Crystal & Space group & System & Functional & Remark & Result \\
\hline
SiO$_{2}$(101) (α-cristobalite), 4.9 nm⁻² single silanols + 2.5 nm⁻² added HF & - & one impact of a neutral 25 eV Ar atom, normal incidence, aimed 0.1 Å from the highest Si atom, on a line passing 0.65 Å from an F 0.4 Å above the top and 0.10 Å from an Si 1.1 Å below the top, slab at 0 K & r2SCAN meta-GGA & not checked against measurements; a longer run might end differently; one trajectory, not a mean & lasting energy change (of the relaxed slab and whatever left it, at rest, over the untouched slab and the free projectile) 1.70 eV \\
thermal ALD of W on W(110) using WO$_{2}$Cl$_{2}$ followed by AlH$_{3}$(N(CH$_{3}$)$_{3}$) & - & doses: 10 Pa for 2 s then 100 Pa for 10 s, with 5 s purges & a mean-field microkinetic model on r2SCAN+rVV10//rev-vdW-DF2 (worse than guessing on published processes) & this model missed its lab check; saturation is unsure, as dense layers rebuild the surface; the cycles deposit an excess of the co-reactant's metal, with solid Al2O3 favoured; the co-reactant alone keeps depositing its own metal & net W growth per cycle (200 °C) 0.00 atoms/nm²; net W growth per cycle (300 °C) 0.00 atoms/nm²; net W growth per cycle (400 °C) 0.00 atoms/nm² \\
CpH adsorbed on Al-terminated Ni$_{2}$Al$_{3}$(10$\bar{1}$1) & - & - & detailed balance with unit sticking on optB88-vdW//rev-vdW-DF2 & the same calculation in rev-vdW-DF2 missed its lab check on binding energies & log10 of the desorption rate constant in s⁻¹ (200 °C) -3.0; log10 of the desorption rate constant in s⁻¹ (300 °C) 0.7; log10 of the desorption rate constant in s⁻¹ (400 °C) 3.2 \\
sinoite (Si$_{2}$N$_{2}$O) & - & nickel dopant on a silicon site (NiSi), charge -2, spin 1, about C1 symmetry, nucleus: Si with 1 O at 1.57 Å and 3 N at 1.74 to 1.75 Å, 3.06 Å from the atom with the most spin & HSE06 hybrid DFT & the isotropic part lacks core polarization & isotropic ²⁹Si hyperfine coupling a -8.22 MHz; axial ²⁹Si hyperfine coupling b (A∥ = a + 2b) -0.84 MHz \\
a-GaZnO (Ga:Zn = 5:1) & - & O atom (bonded to 2 Ga and 1 Zn; 3.60 Å from the defect) at interstitial H (charge +1; as a hydroxyl; nearest metals Ga at 2.4 Å, Ga at 2.5 Å, Ga at 2.9 Å, Ga at 3.0 Å and Ga at 3.0 Å) & HSE06 on r2SCAN geometries & such values missed their lab check; a learned potential made the glass & quadrupole coupling C_Q of ¹⁷O 5.00 MHz \\
beta-SiC & - & iron dopant on a silicon site (FeSi), total magnetic moment 4 μB for q = 0 and 5 μB for q = -1 & HSE06 hybrid DFT & such barriers missed their lab check, and real ones can be far lower & classical capture barrier from the configuration-coordinate curves (electron capture at charge 0) 0.72 eV; Marcus capture barrier (electron capture at charge 0) 0.84 eV; Marcus capture barrier (hole capture at charge -1) 0.41 eV \\
the reaction Ta(CH3O)2(NH2)* → Ta(CH3O)2(NH)* + H* on N-terminated ε-TaN(10-11) & - & - & rev-vdW-DF2 & this method missed its lab check; the barrier may be too low, as DFT didn't follow the whole path & activation barrier from the adsorbed reactant 0.59 eV \\
surface reaction SiH$_{4}$* + F* ⟶ SiH$_{3}$* + HF* over Si-terminated NbSi$_{2}$(10$\bar{1}$2) with 16.3 nm⁻² of preadsorbed F & - & A = 1.53 nm² & harmonic transition-state theory on rev-vdW-DF2 & this method missed its lab check on clean surfaces' barriers; the surface itself rearranges; it may split as it lands; the layer rearranges into a higher form than its reference, and a lower one may exist; the layer has a lower arrangement that the search missed; may include a further rebuilding of the surface; only an estimate, as no saddle converged & log10 of the forward rate constant in s⁻¹ (200 °C, per site at unit coverages) -16.1; log10 of the forward rate constant in s⁻¹ (300 °C, per site at unit coverages) -11.0; log10 of the forward rate constant in s⁻¹ (400 °C, per site at unit coverages) -7.5 \\
gas-phase silylation MoH2Cp2 + SiHCl3 → MoH(SiCl3)Cp2 + H2 & - & - & ωB97M-V//ωB97X-D3(BJ) & not checked against measurements; part of the path wasn't followed, so the barrier may be higher & activation enthalpy at 298 K (from separated reactants, singlet path) 148.3 kJ/mol \\
Cu substituting for Ni at the coincidence interface of NiAl(110) with N-terminated wurtzite AlN(000-1) & - & one solute atom per 0.93 nm², matched at 8:11 surface cells, rotated by 12.4°, AlN strained by 3.7% and -2.7% & r2SCAN meta-GGA & not checked against measurements; an idealized interface, with no sites tried inside the AlN; the conductor would break within itself first & free-surface segregation energy from a substitutional site in bulk NiAl (negative if bound) (solute on the NiAl fracture surface) -0.64 eV \\
H-terminated Ge(110) except at the reaction site & - & reaction Si2H5* + H* → SiH2* + SiH4(g) (elimination from an adsorbed fragment; the group's SiH3 leaves with the other site's H) at two bonded surface atoms (Ge-Si2H5 and Ge-H), surface supercell of 1.36 nm² & rev-vdW-DF2//r2SCAN+rVV10 & not checked against measurements; other bonds change too & reverse barrier (from the adsorbed products) 0.94 eV \\
MoC & #187 & iron dopant on a carbon site (FeC) & r2SCAN meta-GGA & - & Bader charge of Fe -0.35 e; magnetic moment of Fe 0 μB; relaxation volume 9.0 Å³; shortest Fe-C distance 2.07 Å; shortest Fe-Mo distance 2.22 Å \\
AlSb & #216 & shear plane (111), shear direction [11$\bar{2}$], remaining stresses zero & r2SCAN meta-GGA & - & volume change (at 42% shear strain) -6.7 %; volume change (at 45.5% shear strain) -7.9 % \\
the reaction Al(C2H5)2I* → Al(C2H5)2* + I* on Al/Cu-terminated θ-CuAl2(101) & - & - & harmonic transition-state theory on optB88-vdW//rev-vdW-DF2 & the same calculation in rev-vdW-DF2 missed its lab check on barriers; a bond is so stretched that an adsorbate may be little more than its pieces; no saddle was found on the path & log10 of the forward rate constant in s⁻¹ (200 °C) 11.8; log10 of the forward rate constant in s⁻¹ (300 °C) 12.1; log10 of the forward rate constant in s⁻¹ (400 °C) 12.3 \\
suspended 6-cation-layer-thick TiO$_{2}$ membrane cut parallel to the (101) plane of anatase (I41/amd) & - & dopants in the second cation layer: 2 In for Ti and 1 O vacancy in a bare 2×1 cell of 39 Å² & PBEsol on r2SCAN+rVV10 geometries & not checked against measurements & solution energy (taking up bixbyite In2O3 and giving off rutile TiO2) 1.362 eV per In; change on doping in the vacuum-level step (face near the dopants minus far face) -0.44 eV \\
Si & #227 & Se_Si at a Lomer edge dislocation, Burgers vector 1/2⟨110⟩, line along ⟨110⟩, glide plane (001), core structure: 5/7 ring, one defect per 15.4 Å of line & HSE06 on r2SCAN geometries & the same calculation in r2SCAN missed its lab check; may be much too strong, as the cell's other dislocations add to the shear; the crystal between the cell's cores is strongly sheared & binding energy to the dislocation (positive if they attract, charge +1) 0.90 eV; binding energy to the dislocation (positive if they attract, charge +2) 0.64 eV; binding energy to the dislocation (positive if they attract, charge 0) 1.17 eV \\
aluminum vacancy (V_Al) in the vicinity of the Al$_{2}$O$_{3}$/Al$_{0.25}$Ga$_{0.75}$N(0001) interface & - & 0.8 Å inside Al$_{0.25}$Ga$_{0.75}$N from its Ga-polar (0001) interface with Al$_{2}$O$_{3}$ (interface 1), bonded to 3 N and 1 O & HISS & one site in one model; shallow levels aren't counted; the defect moves or rebonds away from this site; includes a wider rearrangement of the stack & stable charge with the Fermi level at the VBM of Al0.25Ga0.75N 4 e; stable charge with the Fermi level at the CBM of Al0.25Ga0.75N -3 e \\
C & #227 & divacancy (V2) (VC–VC), charge -1, spin 1/2, about Cs symmetry, nucleus: C with 4 C at 1.53 to 1.55 Å, 3.88 Å from the atom with the most spin, mean of 2 alike & HSE06 hybrid DFT & may be spin-contaminated & isotropic ¹³C hyperfine coupling a -29.3 MHz; axial ¹³C hyperfine coupling b (A∥ = a + 2b) -4.09 MHz; net spin on the atom (in its Voronoi cell) -0.033 electrons; net s spin on the atom (in its PAW sphere) -0.005 electrons; net p spin on the atom (in its PAW sphere) -0.021 electrons \\
elementary step Ni(cyclo[CCHCHCHCH])(CH$_{2}$CHCH$_{2}$)(ads) → Ni(CH$_{2}$CHCH$_{2}$)(ads) + cyclo[CCHCHCHCH](ads) on the Ni(111) surface & - & - & harmonic transition-state theory on RPBE//rev-vdW-DF2 & an adsorbate's ring lies on the surface, and has nearly left its metal; no saddle, and the path may rise further & log10 of the forward rate constant in s⁻¹ (200 °C) 6.1; log10 of the forward rate constant in s⁻¹ (300 °C) 7.3; log10 of the forward rate constant in s⁻¹ (400 °C) 8.2 \\
HfO$_{2}$, tetragonal, S.G. P42/nmc, cation sites 3.12% La and 3.12% P & - & σ = 0, single SQS configuration, Hf$_{30}$LaPO$_{64}$ & HSE06 hybrid DFT & not checked against measurements; the tetragonal cell is distorted, and is tetragonal only on average & calculated band gap (counting any defect levels) 6.26 eV \\
amorphous indium gallium zinc oxide with an atomic ratio of In:Ga:Zn = 1:1:2 & - & O atom (bonded to 2 In and 2 Zn; 3.82 Å from the defect) at an O vacancy (charge 0; the missing O was bonded to 1 In and 2 Zn; nearest metals Zn at 1.6 Å, Zn at 1.6 Å, In at 2.1 Å, Zn at 2.8 Å and In at 3.0 Å) & LAK on r2SCAN geometries & such values missed their lab check; a learned potential made the glass & quadrupole coupling C_Q of ¹⁷O 2.17 MHz \\
zinc-blende Si$_{0.5}$Ge$_{0.5}$ & - & pair made of a gallium dopant on a silicon site and hydrogen at an interstitial site (Ga$_\text{Si}$–H$_\text{i}$), an ordered alloy, charge -1, spin 1/2, about Cs symmetry, nucleus: Ge with 4 Si at 2.39 to 2.40 Å, 5.81 Å from the atom with the most spin & DD-PBE0 on HSE06 geometries & this charge is never the stable one; probably depends on the cell's size; the isotropic part lacks core polarization & isotropic ⁷³Ge hyperfine coupling a -18.9 MHz; axial ⁷³Ge hyperfine coupling b (A∥ = a + 2b) -0.18 MHz \\
zero-bias MIM junction of FE HfO$_{2}$(001) (Pca2_1) with W(110) on both sides & - & 10 cation layers thick, bcc W strained to match the film, single domain with abrupt interfaces, polarization relative to cubic fluorite & PBEsol on r2SCAN+rVV10 geometries & not checked against measurements & out-of-plane electric field in the film (negative if it opposes the polarization) 2.0 MV/cm \\
cubic BAs & F-43m & P on B's site, charge +1, 1 unpaired electron & HSE06 (partly with r2SCAN force constants) + T-matrix & not checked against measurements; leaves out scattering by the defect's spin or reorientation; rough, as its electronic state depends on the k-points & lowest resonant phonon-scattering frequency (sharp or broad, from the scattering phase shifts) 2.5 THz \\